r2SCAN+rVV10 run on β-Si3N4(0001) with 6.0 × 10¹⁴ NH2/cm² and 6.0 × 10¹⁴ NH/cm², etch step (*N)2(*NH)ZrF + HCl(g) → (*N)2ZrClF···*NH2 (HCl adding across the Zr-N back bond (to *NH); Zr in place of the reacting Si atom; the site also has a dative bond to *NH), 1.50 nm² cell finished: length of the newly formed Zr–Cl bond in the product = 2.57 Å, length of the newly formed N–H bond in the product = 1.02 Å